First-principles data

HSE06 on r2SCAN geometries predicts that an O atom (bonded to 1 In, 1 Ga and 2 Zn; 2.55 Å from the defect) at interstitial H (charge -1; as H on metal; nearest metals Zn at 1.8 Å, Zn at 2.0 Å, Ga at 2.0 Å, Ga at 2.8 Å and Zn at 3.1 Å) in a-InGaZnO4 cooled at a rate of 3 × 10¹² K/s (remark: such values missed their lab check; a learned potential made the glass; usually not the lowest form at this charge) has a C_Q(¹⁷O) of 2.10 MHz.